First-principles data

tetragonal Ga4InPd [I4/mcm, #140] | r²SCAN | nearest-neighbour Ga–Ga distance 2.62 Å | dNN(Pd–In) 2.65 Å
tetragonal CuBaTeF [P4/nmm, #129] | r²SCAN | conduction-band effective mass 0.34 m_e
rhombohedral Cr3Zn3O8 [R-3m, #166] | r2SCAN+U | absorptance averaged over the solar spectrum in the opaque limit 85 % | light transmittance τv of a 10 nm layer 92 % | spectral extent of optical hyperbolicity 0.05 eV | interband ε2 averaged over 800–2500 nm 2.1
monoclinic Ru2Sc3Si4 [C2/m, #12] | r²SCAN | dNN(Ru–Si) 2.32 Å | dNN(Sc–Si) 2.73 Å
Sc6NiRh5 [Immm] | r²SCAN | reflectivity (450 nm) 29 % | reflectivity (550 nm) 42 % | reflectivity (633 nm) 57 % | reflectivity (650 nm) 59 %
NaBeB3O6 [Pna21] | r²SCAN | magnitude of e²qQ/h at the Be site 0.289 MHz | highest nuclear quadrupole resonance frequency of beryllium 0.163 MHz
tetragonal IrMoTa6 [I4/mmm, #139] | r²SCAN | spectral extent of optical hyperbolicity 0.00 eV | interband ε2 averaged over 800–2500 nm 35
orthorhombic MnPaH5 [Immm, #71] | r²SCAN | V/N 8 A^3/atom
triclinic CuRbI2Br6 [P-1, #2] | r2SCAN+rVV10 | energy above the ground-state hull 78 meV per atom | E_coh 2.18 eV/atom | volumetric mass density 4.24 g cm⁻³ | SOC-corrected formation energy -0.507 eV/atom
orthorhombic PtPdRhSc [Pmmm, #47] | r²SCAN (remark: metallic, and in good metals electrons carry most of the heat) | electronic thermal conductivity from the Wiedemann–Franz law at 300 K 43 W/(m K) | B/G 2.30 | longitudinal elastic wave velocity (vl) 5.02 km/s | vt 2.63 km/s | average speed of sound 2.94 km/s | Debye temp. 352 K | κph,min 0.92 W/(m K)
orthorhombic NiGdC2 [Amm2, #38] | r²SCAN | Gd 5d contribution to N(EF) in states per eV per Gd atom 0.39 | Gd 4f contribution to N(EF) in states per eV per Gd atom 0.025 | Ni 3d contribution to N(EF) in states per eV per Ni atom 0.25 | C 2p contribution to N(EF) in states per eV per C atom 0.13
inverse Heusler AlCuFe2 | r²SCAN | volume-normalised absorption cross-section of a small spherical particle in water over 400–700 nm 19 μm²/μm³ | volume-normalised absorption cross-section of a small spherical particle in water over 700–1350 nm 7.9 μm²/μm³
YNpO4(OH)2 [P-1] | r²SCAN | ⟨q_Bader⟩(Y) 2.34 e | ⟨q_Bader⟩(Np) 3.00 e | ⟨q_Bader⟩(O) -1.09 e | ⟨q_Bader⟩(H) 0.60 e
monoclinic CmTaO4 [P2/c, #13] | r2SCAN shifted to the HSE06 gap | direct-transition absorption onset at α = 1 × 10⁴ cm⁻¹ 5.49 eV | calculated blueshift of the absorption onset from the bandgap 0.23 eV | direct-transition absorption onset at α = 10 × 10⁴ cm⁻¹ 5.64 eV | 589 nm absorption coefficient due to k-conserving transitions 0.00 per μm | limiting efficiency of a 0.5-micrometre-thick solar cell based on the direct absorption spectrum 0.0 %
orthorhombic MnTl2NaCl5 [Cmc21, #36] | r2SCAN+U+rVV10 | per-atom electron population of the occupied Tl(6s) states 1.9 | Tl 6s-band center vs. VBM (occupied states) -3.22 eV | per-atom electron population of the occupied Tl(6p) states 0.8 | per-atom electron population of the occupied Mn(3d) states 5.2 | Mn 3d-band center vs. VBM (occupied states) -3.01 eV | per-atom electron population of the occupied Cl(3p) states 5.6
tetragonal Mn3Y2Si5 [P4/mnc, #128] | r²SCAN | V/N 16 A^3/atom
CrICl2 [C2/m] | r2SCAN+U+rVV10 shifted to the HSE06 gap | zero-frequency electronic refractive index 2.19 | ion-clamped dielectric constant 4.79 | optical constant n at 589 nm 2.35 | long-wavelength birefringence 0.257 | birefringence at 589 nm 0.359 | Abbe no. 7.9
tetragonal InZnAu2Sr [I-4m2, #119] | r²SCAN | Sr 4d contribution to N(EF) in states per eV per Sr atom 0.66 | Au 5d contribution to N(EF) in states per eV per Au atom 0.084 | Zn 3d contribution to N(EF) in states per eV per Zn atom 0.006 | In 5s contribution to N(EF) in states per eV per In atom 0.081 | In 5p contribution to N(EF) in states per eV per In atom 0.70
monoclinic Zr2NaK3Te6 [C2/m, #12] | r2SCAN+rVV10 | G 17.9 GPa | Young modulus 44.7 GPa | Poisson's ratio ν 0.24 | volumetric mass density 4.54 g cm⁻³ | K 29.1 GPa | universal elastic anisotropy index 0.76
orthorhombic SnIn3Sr [Cmcm, #63] | r²SCAN (remark: elastically unstable) | volumetric mass density 6.04 g cm⁻³
tetragonal Hf4ScN5 [I4/m, #87] | r²SCAN | magnitude of e²qQ/h at the Hf site 94.1 MHz | highest nuclear quadrupole resonance frequency of hafnium 19.9 MHz
hexagonal InHf4C2P [P-6m2, #187] | r²SCAN | ⟨q_Bader⟩(Hf) 1.77 e | ⟨q_Bader⟩(In) -0.96 e | ⟨q_Bader⟩(C) -2.25 e | ⟨q_Bader⟩(P) -1.61 e
monoclinic Na2Mn2(C2O4)(SO3)2·2H2O [C2/c, #15] | r2SCAN+U+rVV10 | magnetization M 0.0 μ_B/atom
monoclinic TbLa2Tl3S6 [C2/m, #12] | r2SCAN+rVV10 (remark: 4f levels left out) | energy above the ground-state hull 13 meV per atom | volumetric mass density 6.17 g cm⁻³ | SOC-corrected formation energy -1.697 eV/atom